Computed values

e + WOI → O + WI+ + 2e (dissociative ionization, gas phase) by PBE0-D3(BJ)//ωB97X-D3(BJ) (remark: not checked against measurements) => thermochemical reaction threshold ΔE(0 K) 14.89 eV
gas-phase dissociative ionization e⁻ + SiH2(PMe3) → SiH2 + PMe3⁺ + 2 e⁻ by ωB97M-V//ωB97X-D3(BJ) (remark: not checked against measurements) => thermochemical reaction threshold ΔE(0 K) 9.37 eV
the gas-phase dissociative ionization e⁻ + SO2Cl → SOCl + O⁺ + 2 e⁻ by r²SCAN-D4//ωB97X-D3(BJ) (remark: not checked against measurements) => thermochemical reaction threshold ΔE(0 K) 17.53 eV
e + Mg(SiH3)Cl → Cl + Mg(SiH3)+ + 2e (dissociative ionization, gas phase) by r²SCAN-D4//ωB97X-D3(BJ) (remark: not checked against measurements) => thermochemical reaction threshold ΔE(0 K) 11.41 eV
electron-impact dissociative attachment of RuO2Br2 gas forming RuO2Br and Br⁻ by PBE0-D3(BJ)//ωB97X-D3(BJ) (remark: not checked against measurements) => thermochemical reaction threshold ΔE(0 K) -1.30 eV
gas-phase dissociative electron attachment e⁻ + MoO(OEt) → MoO⁻ + OEt by ωB97M-V//ωB97X-D3(BJ) (remark: not checked against measurements; a ground state's spin is unsure; a structure keeps a stray imaginary mode) => thermochemical reaction threshold ΔE(0 K) 3.26 eV
gas-phase EI fragmentation pathway TeS2 + e⁻ → TeS + S⁺ + 2e⁻ by CCSD(T)//ωB97X-D3(BJ) (remark: not checked against measurements; spin-contaminated) => thermochemical reaction threshold ΔE(0 K) 12.76 eV
gas-phase dissociative electron attachment e⁻ + SiCl2(NMe2)2 → SiCl2(NMe2) + NMe2⁻ by ωB97M-V//ωB97X-D3(BJ) (remark: not checked against measurements) => thermochemical reaction threshold ΔE(0 K) 3.77 eV
e + SiBr3 → Br + SiBr2+ + 2e (dissociative ionization, gas phase) by CCSD(T)//ωB97X-D3(BJ) (remark: not checked against measurements) => thermochemical reaction threshold ΔE(0 K) 11.37 eV
MgCl⁺ + CF3 + 2e⁻ channel in electron ionization of gas-phase Mg(CF3)Cl by r²SCAN-D4//ωB97X-D3(BJ) (remark: not checked against measurements) => thermochemical reaction threshold ΔE(0 K) 10.27 eV
the gas-phase dissociative electron attachment e⁻ + RuF(NH2) → RuF + NH2⁻ by CCSD(T)//ωB97X-D3(BJ) (remark: not checked against measurements) => thermochemical reaction threshold ΔE(0 K) 2.78 eV
gas-phase dissociative electron attachment e⁻ + RhCp(thf) → RhCp⁻ + THF, thf: tetrahydrofuran by PBE0-D3(BJ)//ωB97X-D3(BJ) (remark: not checked against measurements) => thermochemical reaction threshold ΔE(0 K) 0.10 eV
Pd(CO)⁺ + CO + 2e⁻ channel in electron ionization of gas-phase Pd(CO)2 by B2GP-PLYP-D3(BJ)//ωB97X-D3(BJ) (remark: not checked against measurements) => thermochemical reaction threshold ΔE(0 K) 10.21 eV
electron-impact dissociative attachment of ReOBr gas forming ReO and Br⁻ by B2GP-PLYP-D3(BJ)//ωB97X-D3(BJ) (remark: not checked against measurements; a ground state's spin is unsure; lacks the spin-orbit correction) => thermochemical reaction threshold ΔE(0 K) 0.84 eV
the gas-phase dissociative electron attachment e⁻ + SnCl3(OPh) → SnCl3⁻ + OPh by PBE0-D3(BJ)//ωB97X-D3(BJ) (remark: not checked against measurements) => thermochemical reaction threshold ΔE(0 K) -1.82 eV
the gas-phase dissociative electron attachment e⁻ + MoO2Me → Mo(O)Me⁻ + O by r²SCAN-D4//ωB97X-D3(BJ) (remark: not checked against measurements; a ground state's spin is unsure) => thermochemical reaction threshold ΔE(0 K) 5.89 eV
gas-phase dissociative ionization e⁻ + BMe(OMe) → B(OMe)⁺ + CH3 + 2 e⁻ by B2GP-PLYP-D3(BJ)//ωB97X-D3(BJ) (remark: not checked against measurements) => thermochemical reaction threshold ΔE(0 K) 11.22 eV
gas-phase dissociative electron attachment e⁻ + Me2C=CH2 → CH3CCH2⁻ + CH3, parent molecule: isobutene by r²SCAN-D4//ωB97X-D3(BJ) (remark: not checked against measurements) => thermochemical reaction threshold ΔE(0 K) 3.39 eV
gas-phase ion-pair formation e⁻ + SnCl2(NCMe) → SnCl(NCMe)⁺ + Cl⁻ + e⁻, NCMe: acetonitrile by CCSD(T)//ωB97X-D3(BJ) (remark: not checked against measurements) => thermochemical reaction threshold ΔE(0 K) 6.44 eV
gas-phase dissociative electron attachment e⁻ + IrCp(cod) → IrCp⁻ + cod, cod: 1,5-cyclooctadiene by PBE0-D3(BJ)//ωB97X-D3(BJ) (remark: not checked against measurements) => thermochemical reaction threshold ΔE(0 K) 4.21 eV
dissociative ionization of gaseous Ga(GeH3)Cl2 by electron impact to give GaCl2 + GeH3⁺ + 2 e⁻ by r²SCAN-D4//ωB97X-D3(BJ) (remark: not checked against measurements) => thermochemical reaction threshold ΔE(0 K) 10.86 eV
polar dissociation of an isolated WH2Cl4 molecule to WH2Cl3⁺ and Cl⁻ by electron impact by B2GP-PLYP-D3(BJ)//ωB97X-D3(BJ) (remark: not checked against measurements) => thermochemical reaction threshold ΔE(0 K) 7.40 eV
gas-phase dissociative ionization e⁻ + Hf(vinyl)4 → Hf(vinyl)3⁺ + C2H3 + 2 e⁻ by PBE0-D3(BJ)//ωB97X-D3(BJ) (remark: not checked against measurements) => thermochemical reaction threshold ΔE(0 K) 9.23 eV
gas-phase EI fragmentation pathway ZrHF3 + e⁻ → ZrHF2 + F⁺ + 2e⁻ by ωB97M-V//ωB97X-D3(BJ) (remark: not checked against measurements) => thermochemical reaction threshold ΔE(0 K) 24.26 eV